[SOGGA] Mn-Ni compound Mn₃Ni₅ (Cmmm), +2% [010] uniaxial strain, lateral dimensions fixed: N(E) within ~0.2 eV of EF = 0.813 states/eV per atom, spin polarisation in the vicinity of the Fermi level = 15.58 %, highest spin moment of any atom = 3.332 Bohr magnetons